At the RPBE ΔSCF on r2SCAN+rVV10 geometries level, a surface Ag atom (bonded to 9 Ag, and to Cl of the adsorbate; level with the adsorbate-free surface's top heavy atom; one of 3 alike) beside the adsorbed product of the step TiCl4 → TiCl3* + Cl* on bare (111)-oriented silver surface (at a coverage of 0.87/nm²) (remark: its lab check passed, but had no case like this; the product may have lower forms) shows a core-level Ag 3d5/2 binding energy (from the Fermi level, calibrated to one measured line) of 368.10 eV and a core-level Ag 3d5/2 binding-energy shift (relative to the substrate's own line) of -0.21 eV.